When the MoSeTe/MoSSe vdW heterojunction is calculated with r2SCAN+rVV10 with HSE06 band edges, the electron barrier from the lower sheet into the upper is 0.197 eV.
When the PtSe2/MoTeS vdW heterojunction is calculated with r2SCAN+rVV10 with HSE06 band edges, the electron barrier from the lower sheet into the upper is 0.588 eV.
We ran r2SCAN+rVV10 with HSE06 band edges on MoSeTe on Mo0.5W0.5S2 and found that its electron barrier from the lower sheet into the upper is 0.555 eV.
We ran r2SCAN+rVV10 with HSE06 band edges on BN on MoSTe and found that its electron barrier from the lower sheet into the upper is 2.15 eV.
When the ZrS2/SnSe2 vdW heterojunction is calculated with r2SCAN+rVV10 with HSE06 band edges, the electron barrier from the lower sheet into the upper is 0.0727 eV.
When CdCl2 on BiOBr is calculated with r2SCAN+rVV10 with HSE06 band edges, the electron barrier from the lower sheet into the upper is 1.27 eV.
When the HfS2/Bi2Se3 vdW heterojunction is calculated with r2SCAN+rVV10 with HSE06 band edges, the electron barrier from the lower sheet into the upper is 0.561 eV.
We ran r2SCAN+rVV10 with HSE06 band edges on the MoSi2N4/BiITe vdW heterojunction and found that its electron barrier from the lower sheet into the upper is 1.00 eV.
We ran r2SCAN+rVV10 with HSE06 band edges on the In2Se3-tet/WSeS vdW heterojunction and found that its electron barrier from the lower sheet into the upper is 0.0228 eV.
When the CaFI/MoSeS vdW heterojunction is calculated with r2SCAN+rVV10 with HSE06 band edges, the electron barrier from the lower sheet into the upper is 2.56 eV.
When BiI3 on phosphorene is calculated with r2SCAN+rVV10 with HSE06 band edges, the electron barrier from the lower sheet into the upper is -0.793 eV.
When BiOCl on HfS2 is calculated with r2SCAN+rVV10 with HSE06 band edges, the electron barrier from the lower sheet into the upper is 0.212 eV.
We ran r2SCAN+rVV10 with HSE06 band edges on WSe2 on Mo0.5W0.5Se2 and found that its electron barrier from the lower sheet into the upper is 0.152 eV.
We ran r2SCAN+rVV10 with HSE06 band edges on the SnSe/Bi2Te2Se vdW heterojunction (remark: unreliable, as it has next to no gap) and found that its electron barrier from the lower sheet into the upper is 1.70 eV.
When the HfS2/PtSe2 vdW heterojunction is calculated with r2SCAN+rVV10 with HSE06 band edges, the electron barrier from the lower sheet into the upper is -0.718 eV.
We ran r2SCAN+rVV10 with HSE06 band edges on the MgBr2/WSe2 vdW heterojunction and found that its electron barrier from the lower sheet into the upper is 1.35 eV.